r²SCAN+rVV10 shifted to the HSE06 gap run on HgGa2Se2S2 (C2) finished: refractive index along the b axis at 589 nm = 2.77, real part of the refractive index at 589 nm with the electric field 6° off the a axis = 2.82, RI at 589 nm (close to the ab-plane normal) = 2.92
r²SCAN shifted to the HSE06 gap run on FrSbBrF3 (P-1) finished: real part of the refractive index at 589 nm with the electric field 47° off the a axis = 1.68, index of refraction at 46° to the b-axis for a wavelength of 589 nm = 1.84, index of refraction at 589 nm for light polarized 32° from the c-axis = 1.85
r²SCAN shifted to the HSE06 gap run on Al2GeS (No. 122) finished: ordinary refractive index at 589 nm = 3.33, real part of the refractive index for E ∥ c at 589 nm = 3.44
r²SCAN shifted to the HSE06 gap run on RhCsF4 (No. 2) finished: index of refraction at 31° to the b-axis for a wavelength of 589 nm = 1.58, index of refraction at 589 nm for light polarized 50° from the c-axis = 1.62, real part of the refractive index at 589 nm with the electric field 17° off the a axis = 1.63
r²SCAN+rVV10 shifted to the HSE06 gap run on Nb3SBr3Cl4 (P3m1) finished: ordinary refractive index at 589 nm = 2.40, real part of the refractive index for E ∥ c at 589 nm = 3.31
r²SCAN shifted to the HSE06 gap run on TlScS2 (P63/mmc) finished: ordinary refractive index at 589 nm = 2.89, real part of the refractive index for E ∥ c at 589 nm = 3.00
r²SCAN+rVV10 shifted to the HSE06 gap run on Pb2InUS6 (R3) finished: ordinary refractive index at 589 nm = 3.24, real part of the refractive index for E ∥ c at 589 nm = 3.09
r²SCAN shifted to the HSE06 gap run on HfCu2SeS2 (No. 12) finished: refractive index along the b axis at 589 nm = 3.30, real part of the refractive index at 589 nm with the electric field 32° off the a axis = 3.39, index of refraction at 589 nm for light polarized 37° from the c-axis = 3.63
r²SCAN shifted to the HSE06 gap run on Li2AgSnF8 (Cmmm) finished: refractive index along the a axis at 589 nm = 1.89, refractive index along the b axis at 589 nm = 1.48, real part of the refractive index for E ∥ c at 589 nm = 1.52
r²SCAN shifted to the HSE06 gap run on Ba2Ag2ZnO2Se2 (Cmce) finished: refractive index along the a axis at 589 nm = 2.74, refractive index along the b axis at 589 nm = 2.69, real part of the refractive index for E ∥ c at 589 nm = 2.69
r²SCAN shifted to the HSE06 gap run on Li4Pa3S8 (C2) finished: real part of the refractive index at 589 nm with the electric field 27° off the a axis = 2.19, index of refraction at 589 nm for light polarized 62° from the c-axis = 2.52, refractive index along the b axis at 589 nm = 2.64
r²SCAN shifted to the HSE06 gap run on Li5NCl2 (No. 166) finished: ordinary refractive index at 589 nm = 1.89, real part of the refractive index for E ∥ c at 589 nm = 1.91
r²SCAN shifted to the HSE06 gap run on Bi2RaF12 (No. 1) finished: index of refraction at 589 nm for light polarized 27° from the c-axis = 1.55, index of refraction at 52° to the b-axis for a wavelength of 589 nm = 1.57, real part of the refractive index at 589 nm with the electric field 46° off the a axis = 1.58
r²SCAN shifted to the HSE06 gap run on orthorhombic perovskite gadolinium orthogallate finished: refractive index along the a axis at 589 nm = 2.07, refractive index along the b axis at 589 nm = 2.05, real part of the refractive index for E ∥ c at 589 nm = 2.08
r²SCAN shifted to the HSE06 gap run on CdAsP (No. 24) finished: refractive index along the a axis at 589 nm = 4.22, refractive index along the b axis at 589 nm = 3.82, real part of the refractive index for E ∥ c at 589 nm = 4.28
r²SCAN+rVV10 shifted to the HSE06 gap run on ScLi2RbBr6 (No. 148) finished: ordinary refractive index at 589 nm = 1.78, real part of the refractive index for E ∥ c at 589 nm = 1.76
r²SCAN+rVV10 shifted to the HSE06 gap run on AgTcH2Cl8 (P-1) finished: index of refraction at 589 nm for light polarized 8° from the c-axis = 1.66, real part of the refractive index at 589 nm with the electric field 32° off the a axis = 1.95, index of refraction at 33° to the b-axis for a wavelength of 589 nm = 2.27
r²SCAN+U+rVV10 shifted to the HSE06 gap run on TcMnBr6 (No. 162) finished: ordinary refractive index at 589 nm = 2.44, real part of the refractive index for E ∥ c at 589 nm = 2.70
r²SCAN+rVV10 shifted to the HSE06 gap run on Li2S2O6·2H2O (No. 62) finished: refractive index along the a axis at 589 nm = 1.63, refractive index along the b axis at 589 nm = 1.65, real part of the refractive index for E ∥ c at 589 nm = 1.66; vs lab value: Li2S2O6(H2O)2 (orthorhombic): refractive index 1.5763 (at 589 nm, greatest principal value), refractive index 1.5602 (at 589 nm, middle principal value)
r²SCAN+U+rVV10 shifted to the HSE06 gap run on Li2CaMnCl8 (P-1) finished: index of refraction at 53° to the b-axis for a wavelength of 589 nm = 2.08, index of refraction at 589 nm for light polarized 32° from the c-axis = 2.22, index of refraction at 589 nm approximately perpendicular to the bc-plane = 2.29
r²SCAN+rVV10 shifted to the HSE06 gap run on C28H24HgN2O2S2 (No. 2) finished: real part of the refractive index at 589 nm with the electric field 22° off the a axis = 1.75, index of refraction at 38° to the b-axis for a wavelength of 589 nm = 1.95, index of refraction at 52° to the b-axis for a wavelength of 589 nm = 1.99
r²SCAN shifted to the HSE06 gap run on YAgOSe (P4/nmm) finished: ordinary refractive index at 589 nm = 2.89, real part of the refractive index for E ∥ c at 589 nm = 2.83
r²SCAN+U shifted to the HSE06 gap run on NbCoCa2O6 (No. 14) finished: index of refraction at 589 nm for light polarized 8° from the c-axis = 2.32, index of refraction at 589 nm approximately perpendicular to the bc-plane = 2.33, refractive index along the b axis at 589 nm = 2.34
r²SCAN+rVV10 shifted to the HSE06 gap run on Rb2LaCeTe4 (P2/m) finished: refractive index n for 589 nm light polarised normal to (001) = 2.31, refractive index along the b axis at 589 nm = 2.48, refractive index along the a axis at 589 nm = 2.48
r²SCAN+U shifted to the HSE06 gap run on PaFeNi2O6 (No. 146) finished: ordinary refractive index at 589 nm = 2.30, real part of the refractive index for E ∥ c at 589 nm = 2.29
r²SCAN+rVV10 shifted to the HSE06 gap run on Na3Sm2SbTe6 (C2/m) finished: refractive index n for 589 nm light polarised normal to (001) = 3.23, refractive index along the b axis at 589 nm = 3.83, refractive index along the a axis at 589 nm = 3.87
r²SCAN+rVV10 shifted to the HSE06 gap run on AgKSeCl6 (No. 149) finished: ordinary refractive index at 589 nm = 2.17, real part of the refractive index for E ∥ c at 589 nm = 2.06
r²SCAN+rVV10 shifted to the HSE06 gap run on C11H12N6O3 (No. 9) finished: real part of the refractive index at 589 nm with the electric field 31° off the a axis = 1.55, refractive index along the b axis at 589 nm = 1.89, index of refraction at 589 nm for light polarized 50° from the c-axis = 2.12
r²SCAN+U shifted to the HSE06 gap run on MgCdCo2F8 (Cmmm) finished: refractive index along the a axis at 589 nm = 1.51, refractive index along the b axis at 589 nm = 1.51, real part of the refractive index for E ∥ c at 589 nm = 1.54
r²SCAN shifted to the HSE06 gap run on CuInHfSe3 (P21/m) finished: real part of the refractive index at 589 nm with the electric field 19° off the a axis = 3.47, index of refraction at 589 nm for light polarized 41° from the c-axis = 3.75, refractive index along the b axis at 589 nm = 3.83
r²SCAN shifted to the HSE06 gap run on Li6Ac2O7 (No. 2) finished: real part of the refractive index at 589 nm with the electric field 33° off the a axis = 1.80, index of refraction at 589 nm for light polarized 14° from the c-axis = 1.83, index of refraction at 9° to the b-axis for a wavelength of 589 nm = 1.85
r²SCAN+rVV10 shifted to the HSE06 gap run on Sn4SI6 (No. 12) finished: index of refraction at 589 nm for light polarized 42° from the c-axis = 3.12, real part of the refractive index at 589 nm with the electric field 38° off the a axis = 3.16, refractive index along the b axis at 589 nm = 3.34